DFT results

At the hybrid DFT (HSE06) level, B5PS4 (P3m1) shows a volume per atom of 15.0 Å^3/atom.